Formula	Space group	Case	Functional	Remark	Result
β-Si3N4(0001) with a NH2 coverage of 6.0 nm⁻² and a NH coverage of 6.0 nm⁻²	-	etch step (*N)2(*NH)Si(NH2) + HI(g) → (*N)2(*NH)SiI + NH3(g) (HI replacing NH2), 1.50 nm² surface cell	rev-vdW-DF2//r²SCAN+rVV10	not checked against measurements	energy of the separated products relative to the separated reactants -0.29 eV; energy of reaction from the isolated reactants to the adsorbed products, without desorption -0.54 eV; desorption energy (E_des) of the gas-phase product 0.26 eV
underdense amorphous InGaZnO4 of density 5.24 g/cm³	-	O atom (bonded to 1 In, 1 Ga and 1 Zn; 2.90 Å from the defect) at an O vacancy holding two H (charge +2; as one H on metal and a hydroxyl; the missing O was bonded to 2 In and 2 Zn; nearest metals In at 2.0 Å, In at 2.2 Å, Zn at 2.2 Å, Zn at 2.3 Å and Ga at 3.4 Å)	DFT (r2SCAN)	not checked against measurements; a learned potential made the glass; without the cell's charged background, about 0.2 eV higher per unit of positive charge; with the core hole its sign may differ	initial-state oxygen 1s core-electron binding energy minus its mean value in the film without defects 0.23 eV; initial-state O 1s core-level shift (CLS) from the same atom's binding energy in the pristine structure 0.28 eV
4H-silicon carbide	-	point defect O_i, 4H polytype, charge 0, Cs symmetry, local vibrational mode: the only one, an asymmetric C-O-Si stretch	DFT (r2SCAN)	-	harmonic wavenumber ν̃ 1264 cm-1; harmonic vibrational frequency with ¹⁸O substituted for ¹⁶O at the defect O atom 1220 cm-1; wavenumber ν̃ in the harmonic approximation (C-13 rather than C-12 at a site 1.41 Å away from the defect's O) 1249 cm-1
one W atom on a free-standing 1H-MoTe2 sheet with an isolated Mo vacancy	-	-	r²SCAN+rVV10	this method missed its lab check	E_b at the lowest-energy site, relative to the free atom (positive = bound) 11.58 eV; transition-state energy for penetration relative to the free atom -3.97 eV; lowest-energy-site energy with respect to bulk tungsten -3.22 eV; saddle-point energy for W permeation through the sheet, relative to bulk W 4.39 eV; ΔE_min (ref. adatom on pristine sheet) -9.93 eV; energy relative to an adatom on the pristine sheet at the transition state for passing through -2.33 eV
clean Si(001)-(2×1) apart from the reaction site	-	reaction CH2CH(CH3)2* → H* + CH2C(CH3)2(g) (β-hydride elimination; the group's β H atom goes to a surface Si atom that is two bonds from its site) at the two atoms of one dimer (Si-CH2CH(CH3)2 and Si-H), 2.36 nm² surface cell	r²SCAN+rVV10	-	change in activation barrier due to zero-point energy -0.17 eV
CaPd2As2	I4/mmm	DFT-r2SCAN optimised crystal structure	DFT (r2SCAN)	-	ρλ along the a axis at constant λ 17.6 ×10⁻¹⁶ Ω m²; c-axis ρ₀λ figure of merit in the constant-mean-free-path approximation 10.4 ×10⁻¹⁶ Ω m²; ratio λ/⟨σ⟩ of mean free path to direction-averaged conductivity (constant λ) 14.3 ×10⁻¹⁶ Ω m²
dissociation of Ir(O)H into IrH and O in the gas phase	-	-	CCSD(T)//ωB97X-D3(BJ)	not checked against measurements; some of this molecule's thresholds have a large triples correction	bond dissociation energy (BDE) at 0 K 4.71 eV
amorphous In-Ga oxide (In:Ga = 1:5)	-	O vacancy (charge +1; the missing O was bonded to 3 Ga; nearest metals Ga at 1.8 Å, Ga at 2.2 Å, Ga at 2.4 Å, Ga at 3.4 Å and Ga at 3.5 Å)	hybrid DFT (HSE06)	not checked against measurements; a learned potential made the glass	energy relative to the average of the states with one more and one fewer electron (positive means this form is never stable) 1.55 eV
MFM capacitor at 0 V (ferroelectric: Pca21 ZrO2 (111), both electrodes: Al (111))	-	6 cation layers thick, fcc Al strained to match the film, abrupt interfaces, single domain, polarization referenced to cubic fluorite	LDA on r²SCAN+rVV10 geometries	not checked against measurements	out-of-plane E-field in the film (negative if depolarizing) 0.8 MV/cm
Ru	P63/mmc	In on Ru's site at the top of the slip by 1/3[1-100] on (0001)	DFT (r2SCAN)	not checked against measurements; the reference site may not be converged	ΔE_seg (site adjacent to the fault plane, nearest position, negative = segregation favored) -0.857 eV; change in fault energy per 1% of sites, estimated for a dilute random solid solution -36.1 mJ/m²
Ca-W co-doped m-ZrO2 (P21/c), 6.25 cat% Ca and 6.25 cat% W	-	zero stress, one Zr28Ca2W2O64 special quasirandom structure (SQS)	DFT-LDA	-	ε_r^S (static, mean) 20.4; smallest principal value of ε_r^S (static) 16.6; median principal value of the static relative permittivity tensor, constant strain 21.5; highest principal component of the static clamped-strain permittivity 23.2
gas-phase dissociative ionization e⁻ + nPrOH → CH3CH2CH2O + H⁺ + 2 e⁻	-	parent molecule: 1-propanol	PBE0-D3(BJ)//ωB97X-D3(BJ)	-	thermodynamic energy threshold E_thr at 0 K 17.81 eV
single Au adatom on free-standing graphene with a divacancy whose reconstruction gives three five-membered and three seven-membered rings	-	at the top of the penetration barrier	r²SCAN+rVV10	-	out-of-plane distance from the centre plane of the sheet 1.13 Å; Q_B(Au) 0.41 e; r_min(Au–C) 2.04 Å; E_def of the sheet 7.49 eV
rhodium metal	Fm-3m	La solute	PBEsol on r²SCAN geometries	the same calculation in r2SCAN missed its lab check on differences between solutes	activation energy for vacancy-mediated diffusion at equilibrium, referenced to the most stable site 3.13 eV
wurtzite aluminum nitride	-	point defect Ga_Al, neutral charge state	HSE06 (partly with r²SCAN force constants) + T-matrix	not checked against measurements	resonant frequency of phonon–defect scattering 5.5 THz
gas-phase dissociative ionization e⁻ + Mo(CNMe) → Mo + CNMe⁺ + 2 e⁻	-	CNMe: methyl isocyanide	ωB97M-V//ωB97X-D3(BJ)	not checked against measurements; a ground state's spin is unsure	thermodynamic energy threshold E_thr at 0 K 11.91 eV
gas-phase reaction CoF3 → CoF2 + F	-	-	ωB97M-V//PBE0-D3(BJ)	unsure, as CCSD(T) disagrees	bond dissociation enthalpy at 298 K 276.2 kJ mol⁻¹; ΔG (298 K, 1 bar) 243 kJ mol⁻¹; ΔG (500 K, 1 bar) 220 kJ mol⁻¹; ΔG (700 K, 1 bar) 196 kJ mol⁻¹
e + GaCl2(OH) → OH + GaCl2+ + 2e (dissociative ionization, gas phase)	-	-	r²SCAN-D4//ωB97X-D3(BJ)	not checked against measurements	thermodynamic energy threshold E_thr at 0 K 12.35 eV
a shorted capacitor of polar (Pca21) Hf0.5Zr0.5O2 (001) between Ti-ended TiN(111) electrodes	-	8 cation planes thick, ordered alloy, rock-salt TiN strained to fit the film, abrupt single-domain model, polarization counted from cubic fluorite, with 1 O added for each outermost cation at its top interface	TASK on r²SCAN+rVV10 geometries	not checked against measurements; a band edge is near the Fermi level in r2SCAN+rVV10, so carriers may spill into the film; such voltages were far off in lab checks, mostly with the wrong sign	built-in potential V_bi (n-type Schottky barrier at the top electrode minus that at the bottom, at D = 0) 0.28 V
gas-phase Cl-loss channel [MoCl2Br2]⁺ → [MoClBr2]⁺ + Cl	-	-	ωB97M-V//ωB97X-D3(BJ)	not checked against measurements	dissociation energy (T = 0 K) 3.46 eV
C-Si bond scission in adsorbed SiC to give C* + Si* on Al/Co-terminated CoAl(110)	-	-	RPBE//rev-vdW-DF2	not checked against measurements	energy change of the surface reaction, each species adsorbed on its own -0.52 eV
acetylacetone (enol) adsorbed on hydroxylated bixbyite In2O3(111), with 3.4 bridging OH per nm²	-	coverage 0.56 × 10¹⁴ cm⁻², molecular state	r²SCAN+rVV10	at best metastable, as a reacted form is lower in r2SCAN+rVV10; a bond of the surface opens	shortest bond from adsorbate C to surface In 2.40 Å; shortest bond from adsorbate O to surface In 2.26 Å; shortest bond from adsorbate C to surface O 1.45 Å; largest change in C–C bond distance upon adsorption 0.144 Å; largest-magnitude change in C-O bond length on adsorption (signed) 0.124 Å; largest-magnitude change in O-H bond length on adsorption (signed) -0.029 Å
gaseous InH2(AsH3)⁻	-	singlet, anion of: (arsine)dihydridoindium	ωB97X-D3(BJ)	-	zero-point energy correction 0.873 eV; lowest vibrational frequency in the harmonic approximation 65 cm-1; maximum harmonic wavenumber ν̃_max 2262 cm-1
(001)-oriented ferroelectric KNbO3 film (P4mm) sandwiched between short-circuited nickel-terminated NiAl(001) electrodes	-	17-cation-layer film, NbO2 termination, CsCl-structured NiAl strained to the film lattice, abrupt monodomain model	LDA on r²SCAN+rVV10 geometries	the same calculation in r2SCAN+rVV10 missed its lab check; sensitive to the k-mesh; carriers spilled into the film in r2SCAN+rVV10, so barriers and fields reflect a pinned band edge, not the interface; includes any change in the interface's bonding	n-type Schottky barrier for P away from the electrode relative to P toward it 0.34 eV
rutile-phase TiO2 with 1 substitutional Sn on the Ti sublattice per 16-formula-unit supercell	-	stress-free, space group Cm, the ideal rutile cell's axes a ≤ b, single domain at 0 K and fixed strain	DFT (PBEsol)	the same calculation in r2SCAN+rVV10 missed its lab check; a very soft mode makes the permittivity uncertain along one axis; functionals disagree over twofold along one direction; functionals disagree on whether it's polar; the cell is polar, so this may be a frozen ferroelectric's response; undoped rutile TiO2 comes out much too soft	static relative permittivity ε_r (lowest principal value) 236; intermediate principal value of the static permittivity tensor 920; maximum static dielectric eigenvalue ε_max 2350
LuIr3B2	P6/mmm	DFT-r2SCAN optimised crystal structure	r²SCAN + SOC + Boltzmann transport with a constant mean free path	the same calculation in r2SCAN missed its lab check; the mean Hall coefficient's sign depends on the scattering that is assumed; so anisotropic that a polycrystal's value can lie far from the mean	ordinary Hall coefficient R_0 at 295 K in a weak field parallel to a (negative for electron-like carriers) 1.62 ×10⁻¹⁰ m³/C; low-field ordinary Hall coefficient R_H at 295 K for B ∥ c -2.86 ×10⁻¹⁰ m³/C; ordinary R_H at 295 K (low-field limit, directional average, negative if electron-like) 0.130 ×10⁻¹⁰ m³/C
Σ9 (552)/(-1-12)[1-10] asymmetric tilt grain boundary in bcc Fe	-	-	RPBE	not checked against measurements	interfacial work of separation 3.19 J/m2
O at an interstitial site in amorphous In-Ga-Zn oxide (In:Ga:Zn = 1:1:2 at. ratio)	-	at a site where it rests at charge 0 as a peroxide ion, with O bonded to Ga at 1.97 Å, Ga at 2.05 Å, and O bonded to Ga at 1.92 Å, Zn at 1.95 Å, Fermi level at the conduction band minimum, against ½O2	DFT (r2SCAN)	a learned potential made the glass; not checked against measurements, and a related check on crystals missed; one site in one model	ΔE_f (charge 0) 0.65 eV
reactant complex of the gas-phase reaction Ru(tmm)(CO)2 + C6H5OH → RuH(OC6H5)(tmm)(CO)2	-	singlet; second reactant: a molecular model of a phenolic hydroxyl; surface modeled: an oxidised carbon mask, or a resist; tmm: trimethylenemethane	PW6B95-D3(BJ)//ωB97X-D3(BJ)	not checked against measurements	enthalpy minus the summed enthalpies of the isolated reactants, all at 298 K -74.2 kJ mol⁻¹
copper	Fm-3m	freestanding 0.88 nm (110) film, 7 monolayers, 300 K, transport along [1-10]	RPBE on rescaled r²SCAN geometries	not checked against measurements	ballistic electrical conductance per unit width with a rigid -0.2 eV shift of the Fermi level 13.5 G₀/nm; ballistic electrical conductance per unit width with a rigid -0.1 eV shift of the Fermi level 13.2 G₀/nm; ballistic electrical conductance per unit width with a rigid +0.1 eV shift of the Fermi level 13.7 G₀/nm; ballistic electrical conductance per unit width with a rigid +0.2 eV shift of the Fermi level 13.6 G₀/nm
amorphous In-Ga-Zn oxide (In:Ga:Zn = 2:3:1)	-	Zn atom (bonded to 6 O at 2.00 to 2.46 Å), defect-free, quenched sample 1	HSE06 on r²SCAN geometries	such values missed their lab check; a learned potential made the glass	C_Q (e²qQ/h) of ⁶⁷Zn 22.4 MHz
gaseous NS⁻	-	triplet, anion of: nitrogen monosulfide	ωB97X-D3(BJ)	-	Hirshfeld charge on N -0.51 e; Hirshfeld charge on S -0.49 e; Hirshfeld spin population ρ_spin(N) 1.21; Hirshfeld spin population ρ_spin(S) 0.79